Simulation summary

When MgNbCu2 (space group Fm-3m, no. 225) is calculated with MN15-L, the density of states N(E) averaged over approximately EF ± 0.2 eV is 0.551 states/eV per atom and the Fermi velocity averaged over the Fermi surface is 4.209 10⁵ m/s.
We ran r2SCAN meta-GGA on Ta3W3Mo2 (space group Immm) (-2.4% uniaxial strain along [001]) and found that its density of states N(E) averaged over approximately EF ± 0.2 eV is 0.468 states/eV per atom, its strain energy is 8.853 meV/atom and its applied uniaxial stress (σ > 0 for tension) is -6.989 GPa.
We ran r2SCAN meta-GGA on Cu2GeTe3 (copper germanium telluride) (space group Imm2, no. 44) (under 2 GPa) and found that its density of states N(E) averaged over approximately EF ± 0.2 eV is 0.144 states/eV per atom, its Voigt–Reuss–Hill shear modulus is 25.67 GPa, its VRH Young's modulus is 68.04 GPa, its Poisson's ratio νH in the Hill approximation is 0.325, its polycrystalline longitudinal sound velocity is 3.992 km/s and its transverse elastic wave velocity in the polycrystal is 2.032 km/s.
We ran mBEEF on Pd2Si (space group P-62m) (+1% biaxial strain in the (10-10) plane) and found that its density of states N(E) averaged over approximately EF ± 0.2 eV is 0.204 states/eV per atom.
We ran HSE06 hybrid DFT on WIr (space group Cmmm) (+1.5% shear strain between [001] and [100]) and found that its density of states N(E) averaged over approximately EF ± 0.2 eV is 0.536 states/eV per atom, its Fermi velocity averaged over the Fermi surface is 4.838 10⁵ m/s, its strain energy is 2.014 meV/atom and its τ is 2.915 GPa.
We ran vdW-DF on MgCoCu2B (space group P4/mmm, no. 123) and found that its density of states N(E) averaged over approximately EF ± 0.2 eV is 0.625 states/eV per atom.
When Pt2Cu3Al5 (space group P4/mmm, no. 123) is calculated with r²SCAN-L, the density of states N(E) averaged over approximately EF ± 0.2 eV is 0.267 states/eV per atom.
We ran mBEEF on Ir4Rh5Ni (space group P4/mmm) (-1% uniaxial strain along [001]) and found that its density of states N(E) averaged over approximately EF ± 0.2 eV is 1.133 states/eV per atom.
When TaRuCo2 (space group I4/mmm, no. 139) is calculated with LDA (VWN), the density of states N(E) averaged over approximately EF ± 0.2 eV is 0.856 states/eV per atom and the Fermi velocity averaged over the Fermi surface is 2.941 10⁵ m/s.
We ran DFT (PBEsol) on ScVIr6 (space group P4/mmm, no. 123) (shear strain of +0.75% between the [100] and [001] directions) and found that its density of states N(E) averaged over approximately EF ± 0.2 eV is 0.756 states/eV per atom, its strain energy is 0.602 meV/atom and its τ is 1.813 GPa.
When HoSH (space group P-6m2, no. 187) is calculated with DFT-LDA, the density of states N(E) averaged over approximately EF ± 0.2 eV is 4.317 states/eV per atom, the Fermi velocity averaged over the Fermi surface is 0.259 10⁵ m/s, the spin polarization P close to the Fermi level is -99.04 % and the highest spin magnetic moment among all atomic sites is 3.829 μB.
When Mg2Sc6O (space group Fm-3m) (at 3 GPa) is calculated with HSE06 hybrid DFT, the density of states N(E) averaged over approximately EF ± 0.2 eV is 0.685 states/eV per atom.
When Ba3TaSe6 (space group C2/m, no. 12) is calculated with TPSS, the density of states N(E) averaged over approximately EF ± 0.2 eV is 0.675 states/eV per atom.
When ScSb (scandium antimonide) (space group P4/mmm, no. 123) is calculated with WC, the density of states N(E) averaged over approximately EF ± 0.2 eV is 1.243 states/eV per atom and the Fermi velocity averaged over the Fermi surface is 2.883 10⁵ m/s.
We ran mBEEF on Ir2PtAl3 (space group P4/mmm, no. 123) and found that its density of states N(E) averaged over approximately EF ± 0.2 eV is 0.203 states/eV per atom.
When Co2NiAgAl4 (space group Pmm2, no. 25) is calculated with r2SCAN meta-GGA, the density of states N(E) averaged over approximately EF ± 0.2 eV is 0.340 states/eV per atom, the spin polarization P close to the Fermi level is -14.84 % and the highest spin magnetic moment among all atomic sites is 1.034 μB.